Computed values

| Crystal | Space group | Case | Theory | Remark | Result |
|---|---|---|---|---|---|
| Bi2As | P-3m1 | - | vdW-DF3-opt2 | - | heat of formation 0.10 eV per atom |
| cubic InScF₆ | Fm-3m, #225 | - | DFT (r2SCAN) | without LO-TO splitting | top zone-centre optical mode 645 cm-1 |
| rhombohedral TiHgO₃ | R3c, #161 | - | DFT (r2SCAN) | - | high-frequency dielectric constant 7.06 |
| HfMo2O8 | P213 | - | DFT (r2SCAN) | - | cell volume per atom 17.4 Å³ per atom |
| half-Heusler BiMgLi | - | - | r²SCAN+rVV10 | - | heat of formation -0.35 eV per atom |
| tetragonal CaHI | P4/nmm, #129 | - | r²SCAN's bands with HSE06+D3's correction to the gap (with spin-orbit coupling) | - | calculated E_g^SOC 3.74 eV |
| monoclinic NbO₂I | P2₁/m, #11 | - | r²SCAN+rVV10 | - | static k value 14.2 |
| Mg2NiH4 | I41/a | carriers: electrons | a calculation of masses (PBEsol's bands fitted to HSE06's, without spin-orbit coupling) | - | HSE06 conduction-band effective mass in the light-mass direction 0.50 m₀; m_e* (HSE06, heaviest direction) 1.07 m₀; density of states effective mass for electrons m_de with the HSE06 hybrid functional 1.56 m₀; assured electron density-of-states effective mass (HSE06) 1.56 m₀; n-type Fermi surface complexity factor N_v*K* from HSE06 4.1; assured N_v*K* for electrons (HSE06) 4.1 |